We ran GGA-PBEsol on Ti₆PdCu in Pm3̄ and found that its polycrystalline Poisson's ratio ν (Hill average) is 0.346, its longitudinal wave velocity of the polycrystalline aggregate is 5.755 km s⁻¹, its speed of sound (shear waves, polycrystal) is 2.794 km s⁻¹ and its θD from elastic constants is 376.8 K.